Calculated properties

r²SCAN+U+rVV10 predicts that Fe<sub>3</sub>(OH)<sub>9</sub>·H<sub>2</sub>O in R3 has a gain of a non-collinear order over the lowest collinear one of 9.6 meV per magnetic atom, a gain of a non-collinear order with the crystal held of 10.4 meV per magnetic atom, a gain of a non-coplanar order over the lowest flat or collinear one of 0.0 meV per magnetic atom, a gain of the lowest order found, collinear or not, over the try's own of 9.6 meV per magnetic atom, an angle between the nearest spins that lie on no one line of 120 ° and a net moment per magnetic atom with spins free to turn of 0.00 μB. DFT-r2SCAN predicts that Sr<sub>2</sub>LaO<sub>3</sub> in P-3m1 has a density of 5.85 g/cm³, an energy above competing phases of 22 meV/atom, a cohesive energy of 5.67 eV/atom and a states at Fermi level of 0.17 per eV per atom. DFT-r2SCAN gives TmPtScO<sub>5</sub> in C2/c a density of 8.58 g/cm³ and an energy above competing phases of 100 meV/atom. DFT-r2SCAN predicts that CuHg(SeO3)2 in P21/c has a magnetic moment of 0.00 μB per atom.